Simulation summary

Crystal & Symmetry & Functional & Result & measured \\
\hline
Cd2Ge2As3N & C2 & r2SCAN meta-GGA & crystal density 5.85 g/cm^3; decomposition energy ΔE_d (compound minus competing phases) 115 meV atom⁻¹; cohesive energy 2.96 eV per atom; DOS at E_F 0.00 per eV per atom & - \\
Ca5V3O12 & Pnma & r2SCAN meta-GGA & crystal density 3.22 g/cm^3; decomposition energy ΔE_d (compound minus competing phases) -9 meV atom⁻¹; cohesive energy 6.02 eV per atom; DOS at E_F 0.44 per eV per atom & - \\
ZrSnTe4 & Cmc21 & r2SCAN meta-GGA & crystal density 5.92 g/cm^3; decomposition energy ΔE_d (compound minus competing phases) -5 meV atom⁻¹; cohesive energy 3.64 eV per atom & - \\
gamma′-Fe4N & Pm-3m & r2SCAN meta-GGA & crystal density 7.24 g/cm^3; decomposition energy ΔE_d (compound minus competing phases) 21 meV atom⁻¹; cohesive energy 4.75 eV per atom; DOS at E_F 0.48 per eV per atom & density = 7212 kg/m³ (E2_1 cubic) \\
Pb3SiTe4 & Pm-3m & r²SCAN+rVV10 & crystal density 7.49 g/cm^3; decomposition energy ΔE_d (compound minus competing phases) 171 meV atom⁻¹; cohesive energy 3.23 eV per atom & - \\
Mn3CoSi4 & R3 & r2SCAN meta-GGA & crystal density 6.07 g/cm^3; decomposition energy ΔE_d (compound minus competing phases) 47 meV atom⁻¹; cohesive energy 4.46 eV per atom; DOS at E_F 0.37 per eV per atom & - \\
BiSb3S6 & P21/m & r²SCAN+rVV10 & crystal density 5.14 g/cm^3; decomposition energy ΔE_d (compound minus competing phases) 2 meV atom⁻¹; cohesive energy 3.29 eV per atom & - \\
double perovskite Ba2NiMoO6 & - & r2SCAN meta-GGA & crystal density 6.69 g/cm^3; decomposition energy ΔE_d (compound minus competing phases) -24 meV atom⁻¹; cohesive energy 5.66 eV per atom & - \\
V2FeSi & Ama2 & r2SCAN meta-GGA & crystal density 6.40 g/cm^3; decomposition energy ΔE_d (compound minus competing phases) 49 meV atom⁻¹; DOS at E_F 0.67 per eV per atom & - \\
CaNi2Ga3 & Cmcm & r2SCAN meta-GGA & crystal density 6.28 g/cm^3; decomposition energy ΔE_d (compound minus competing phases) -24 meV atom⁻¹; cohesive energy 3.83 eV per atom; DOS at E_F 0.48 per eV per atom & - \\
FeAlF5 & Immm & r²SCAN+U & crystal density 3.57 g/cm^3; decomposition energy ΔE_d (compound minus competing phases) 16 meV atom⁻¹ & - \\
CoPt3O6 & Cmmm & r²SCAN+U & crystal density 11.00 g/cm^3; decomposition energy ΔE_d (compound minus competing phases) -35 meV atom⁻¹ & - \\
InIrO4 & P21/c & r2SCAN meta-GGA & crystal density 8.73 g/cm^3; decomposition energy ΔE_d (compound minus competing phases) 23 meV atom⁻¹; cohesive energy 4.68 eV per atom; DOS at E_F 0.16 per eV per atom & - \\
TcIr3 & P63/mmc & r2SCAN meta-GGA & crystal density 19.82 g/cm^3; decomposition energy ΔE_d (compound minus competing phases) 23 meV atom⁻¹; cohesive energy 7.06 eV per atom; DOS at E_F 0.90 per eV per atom & - \\
ordered Rb0.5Li0.5Cl & Cmcm & r2SCAN meta-GGA & crystal density 2.53 g/cm^3; decomposition energy ΔE_d (compound minus competing phases) -4 meV atom⁻¹; cohesive energy 3.39 eV per atom & - \\
Ag2CuNbTe4 & P-42m & r²SCAN+rVV10 & crystal density 6.19 g/cm^3; decomposition energy ΔE_d (compound minus competing phases) -1 meV atom⁻¹; cohesive energy 3.69 eV per atom & - \\
AlSiTe3 & R-3 & r2SCAN meta-GGA & crystal density 4.78 g/cm^3; decomposition energy ΔE_d (compound minus competing phases) 8 meV atom⁻¹; cohesive energy 3.35 eV per atom & - \\
CoRh4Si2 & R-3m & r2SCAN meta-GGA & crystal density 9.24 g/cm^3; decomposition energy ΔE_d (compound minus competing phases) 46 meV atom⁻¹; cohesive energy 5.69 eV per atom; DOS at E_F 0.49 per eV per atom & - \\
Sr2Ca2P2O & I4/mmm & r2SCAN meta-GGA & crystal density 3.21 g/cm^3; cohesive energy 4.20 eV per atom & - \\
SrPt2O6 & P-31m & r2SCAN meta-GGA & crystal density 7.49 g/cm^3; decomposition energy ΔE_d (compound minus competing phases) 52 meV atom⁻¹; cohesive energy 4.51 eV per atom; DOS at E_F 0.13 per eV per atom & - \\
CaNi4O8 & R-3m & r2SCAN meta-GGA & crystal density 4.34 g/cm^3; decomposition energy ΔE_d (compound minus competing phases) -22 meV atom⁻¹; cohesive energy 4.73 eV per atom & - \\
ZnBe3Te4 & I-42m & r2SCAN meta-GGA & crystal density 5.21 g/cm^3; decomposition energy ΔE_d (compound minus competing phases) 10 meV atom⁻¹; cohesive energy 3.22 eV per atom & - \\
Sc2Ni & Fd-3m & r2SCAN meta-GGA & crystal density 4.50 g/cm^3; decomposition energy ΔE_d (compound minus competing phases) 16 meV atom⁻¹; cohesive energy 4.55 eV per atom; DOS at E_F 0.83 per eV per atom & - \\
Zr3Fe4Ge4 & Immm & r2SCAN meta-GGA & crystal density 7.58 g/cm^3; decomposition energy ΔE_d (compound minus competing phases) 36 meV atom⁻¹; cohesive energy 5.14 eV per atom; DOS at E_F 0.49 per eV per atom & - \\